First-principles data

elementary step CH3NCH2* + * → CH3NCH* + H* on Pt(111)
functional: rev-vdW-DF2
C-H bond length in the transition state (breaking bond): 1.30 angstrom
magnitude of the imaginary frequency at the transition state in the rigid-slab approximation: 269 cm⁻¹
net adsorbate charge at the transition state from Bader analysis: 0.03 e
zero-point energy contribution to the forward activation barrier: -0.17 eV

the reaction Ru(tmm)(CO)3* → Ru(CH2C(CH)CH2)(CO)3* + H* on Al-terminated RuAl(100) precovered with 14.9 Al per nm², 1.61 nm² cell, tmm: trimethylenemethane
functional: rev-vdW-DF2
remark: the surface itself rearranges; the layer is metastable; a lower path, on which other bonds change too, may exist
C-H bond length in the transition state (breaking bond): 1.58 angstrom
magnitude of the imaginary frequency at the transition state in the rigid-slab approximation: 954 cm⁻¹
net adsorbate charge at the transition state from Bader analysis: -2.14 e
zero-point energy contribution to the forward activation barrier: -0.15 eV

the reaction Rh(acac)3* → Rh(CH3C(O)CHC(CH2)O)(acac)2* + H* on Rh(211) precovered with 5.6 NH per nm², 1.78 nm² cell, acac: acetylacetonate
functional: rev-vdW-DF2
C-H bond length in the transition state (breaking bond): 1.45 angstrom
magnitude of the imaginary frequency at the transition state in the rigid-slab approximation: 844 cm⁻¹
net adsorbate charge at the transition state from Bader analysis: -0.25 e
zero-point energy contribution to the forward activation barrier: -0.15 eV

decomposition of adsorbed Ir(Me-amd)(CO)2 into Ir(CH3NC(CH3)NCH2)(CO)2* plus H* on iridium ((111) facet) preloaded with 7.4 O per square nanometre, 1.61 nm² cell, Me-amd: N,N'-dimethylacetamidinate
functional: rev-vdW-DF2
C-H bond length in the transition state (breaking bond): 2.11 angstrom
magnitude of the imaginary frequency at the transition state in the rigid-slab approximation: 69 cm⁻¹
net adsorbate charge at the transition state from Bader analysis: 0.35 e
zero-point energy contribution to the forward activation barrier: -0.19 eV

reaction Mo((CH3)3CN)2(N(CH3)2)2* → Mo((CH3)3CN)2(CH3NCH2)(N(CH3)2)* + H* on Mo(321) precovered with 5.4 Al per nm², slab cell with a surface area of 1.67 nm²
functional: rev-vdW-DF2
C-H bond length in the transition state (breaking bond): 1.44 angstrom
magnitude of the imaginary frequency at the transition state in the rigid-slab approximation: 660 cm⁻¹
net adsorbate charge at the transition state from Bader analysis: -2.17 e
zero-point energy contribution to the forward activation barrier: -0.17 eV

the reaction Hf(N(CH3)2)3(Cp)* → Hf(CH3NCH2)(N(CH3)2)2(Cp)* + H* on Si-terminated HfSi(210) (axes b < c < a)
functional: rev-vdW-DF2
remark: DFT didn't follow the whole path
C-H bond length in the transition state (breaking bond): 1.71 angstrom
magnitude of the imaginary frequency at the transition state in the rigid-slab approximation: 905 cm⁻¹
net adsorbate charge at the transition state from Bader analysis: -0.64 e
zero-point energy contribution to the forward activation barrier: -0.14 eV

CH3CH2CCHCCHCH(a) → CH3CHCCHCCHCH(a) + H(a) on CoSi2(110)-Co/Si
functional: rev-vdW-DF2
C-H bond length in the transition state (breaking bond): 1.67 angstrom
magnitude of the imaginary frequency at the transition state in the rigid-slab approximation: 806 cm⁻¹
net adsorbate charge at the transition state from Bader analysis: -2.34 e
zero-point energy contribution to the forward activation barrier: -0.13 eV

the reaction Cu(Me-amd)* → Cu(CH3NC(CH2)NCH3)* + H* on Al/Cu-terminated θ-CuAl2(101), Me-amd: N,N'-dimethylacetamidinate
functional: rev-vdW-DF2
C-H bond length in the transition state (breaking bond): 1.75 angstrom
magnitude of the imaginary frequency at the transition state in the rigid-slab approximation: 795 cm⁻¹
net adsorbate charge at the transition state from Bader analysis: -2.48 e
zero-point energy contribution to the forward activation barrier: -0.19 eV

the reaction Ti(Cp)* → Ti(cyclo[CCHCHCHCH])* + H* on Si/Ti-terminated Ti5Si3(0001)
functional: rev-vdW-DF2
C-H bond length in the transition state (breaking bond): 1.52 angstrom
magnitude of the imaginary frequency at the transition state in the rigid-slab approximation: 1203 cm⁻¹
zero-point energy contribution to the forward activation barrier: -0.18 eV

the reaction CH3CH2I* → CH2CH2I* + H* on Ru(0001) precovered with 2.9 PF3 per nm², 1.02 nm² cell
functional: rev-vdW-DF2
C-H bond length in the transition state (breaking bond): 1.54 angstrom
magnitude of the imaginary frequency at the transition state in the rigid-slab approximation: 1006 cm⁻¹
net adsorbate charge at the transition state from Bader analysis: 0.08 e
zero-point energy contribution to the forward activation barrier: -0.17 eV

step in which adsorbed cyclo[CH2CH2CH2CH2CH] gives up H to the Si/Ti-terminated TiSi2(131) surface of the C54 phase (axes a < b < c), leaving cyclo[CH2CH2CH2CHCH]*
functional: rev-vdW-DF2
C-H bond length in the transition state (breaking bond): 1.71 angstrom
magnitude of the imaginary frequency at the transition state in the rigid-slab approximation: 558 cm⁻¹
net adsorbate charge at the transition state from Bader analysis: -0.57 e
zero-point energy contribution to the forward activation barrier: -0.15 eV

reaction Ti(CH3)Cl3* → Ti(CH2)Cl3* + H* on Al-terminated γ-TiAl(110) precovered with 8.8 Cl per nm², slab cell with a surface area of 1.37 nm²
functional: rev-vdW-DF2
remark: the layer has a lower arrangement that the search missed; the surface itself rearranges; counts from the reactant's rearranged layer; the search may have missed a lower arrangement of the layer; may include a further rebuilding of the surface; the layer is metastable
C-H bond length in the transition state (breaking bond): 1.61 angstrom
magnitude of the imaginary frequency at the transition state in the rigid-slab approximation: 1370 cm⁻¹
net adsorbate charge at the transition state from Bader analysis: -1.04 e
zero-point energy contribution to the forward activation barrier: -0.20 eV

surface reaction CH2N* → HCN* + H* on CsCl-type RuSi (110), Ru/Si-terminated, carrying 14.4 Si per nm² beforehand, slab cell with a surface area of 0.97 nm²
functional: rev-vdW-DF2
C-H bond length in the transition state (breaking bond): 1.78 angstrom
magnitude of the imaginary frequency at the transition state in the rigid-slab approximation: 856 cm⁻¹
net adsorbate charge at the transition state from Bader analysis: -2.44 e
zero-point energy contribution to the forward activation barrier: -0.20 eV

the reaction CH3C(CH2)O* + O* → CH3C(CH)O* + OH* on W(110)
functional: rev-vdW-DF2
C-H bond length in the transition state (breaking bond): 1.53 angstrom
H-O bond length in the transition state (forming bond): 1.19 angstrom
magnitude of the imaginary frequency at the transition state in the rigid-slab approximation: 1258 cm⁻¹
net adsorbate charge at the transition state from Bader analysis: -1.98 e
zero-point energy contribution to the forward activation barrier: -0.11 eV

reaction Cu(P(CH3)3)(acac)* → Cu(CH3C(O)CHC(CH2)O)(P(CH3)3)* + H* on Al/Cu-terminated η2-CuAl(001) (axes b < c < a), acac: acetylacetonate
functional: rev-vdW-DF2
C-H bond length in the transition state (breaking bond): 1.60 angstrom
magnitude of the imaginary frequency at the transition state in the rigid-slab approximation: 818 cm⁻¹
net adsorbate charge at the transition state from Bader analysis: -1.74 e
zero-point energy contribution to the forward activation barrier: -0.14 eV

reaction Sc(MeCp)3* → Sc(cyclo[C(CH2)CHCHCHCH])(MeCp)2* + H* on Al/Sc-terminated Al3Sc(111) precovered with 2.5 CH3CH(CH2)CH3 per nm², slab cell with a surface area of 2.03 nm²
functional: rev-vdW-DF2
remark: the surface itself rearranges; the layer rearranges into a higher form than its reference, and a lower one may exist
C-H bond length in the transition state (breaking bond): 1.73 angstrom
magnitude of the imaginary frequency at the transition state in the rigid-slab approximation: 1036 cm⁻¹
net adsorbate charge at the transition state from Bader analysis: -1.02 e
zero-point energy contribution to the forward activation barrier: -0.22 eV